{"formula": "La₂MnRuP₂O₂", "sg": "P4̄m2, no. 115", "xc": "DFT (r2SCAN)", "formation energy [eV per atom]": -2.17}
{"formula": "RuSiO₅", "sg": "P2, no. 3", "xc": "r2SCAN+rVV10", "volume [Å³ per atom]": 11.9}
{"formula": "MgTa₂N₄", "sg": "Cmcm, no. 63", "xc": "DFT (r2SCAN)", "volume [Å³ per atom]": 11.1}
{"formula": "AgBi3", "sg": "P21/m", "xc": "r2SCAN+rVV10", "theoretical band gap [eV]": 0.00}
{"formula": "La₂Cu₂O₅", "sg": "Pnma, no. 62", "xc": "r2SCAN+U", "bulk modulus [GPa]": 109}
{"formula": "YbFeO₃", "sg": "R3c, no. 161", "xc": "DFT (r2SCAN)", "net magnetic moment [μB per atom]": 0.00, "experiment": "YbFeO3 (orthoferrite, Pnma): saturation moment per atom = 0.009 μB (in a saturating field, weak ferromagnetic moment of canted antiferromagnet)"}
{"formula": "CuAl₂Sn₂P₅", "sg": "I4/mmm, no. 139", "xc": "r2SCAN+rVV10", "density [g/cm³]": 4.75, "energy above competing phases [meV/atom]": 300, "cohesive energy [eV/atom]": 3.69, "states at Fermi level [per eV per atom]": 0.33}
{"formula": "HfTi₂Ni₉", "sg": "P6₃/mmc, no. 194", "xc": "DFT (r2SCAN)", "formation energy [eV per atom]": -0.46}
{"formula": "chalcopyrite MgSiAs₂", "xc": "diffusion Monte Carlo on cohesion (with LDA's fixed nodes, against r2SCAN)", "correction by diffusion Monte Carlo to the cohesive energy [eV per atom]": -0.03}
{"formula": "SnGeO", "sg": "R-3m", "xc": "r2SCAN+rVV10", "density [g/cm³]": 5.15, "energy above competing phases [meV/atom]": 359, "cohesive energy [eV/atom]": 4.08, "states at Fermi level [per eV per atom]": 0.02}
{"formula": "ThMn2GaGe", "sg": "I4mm", "xc": "DFT (r2SCAN)", "volume [Å³ per atom]": 19.0}
{"formula": "LiMgRhH₆", "sg": "F4̄3m, no. 216", "xc": "hybrid DFT (HSE06)", "theoretical least direct gap [eV]": 5.12}